DFT results

Ge(100)-p(2×2) (clean, buckled dimers), surface Ge atom (bonded to 3 Ge, and to F of the adsorbate; 0.7 Å below the adsorbate-free surface's top heavy atom) beside intact adsorbed WF6, coverage 0.78 per nm² | r2SCAN+rVV10 (remark: partly dissociated, with a bond stretched by over 18%) | bond length d(Ge-Ge): 2.45 Å | Ge(surface)-F(adsorbate) bond distance: 1.90 Å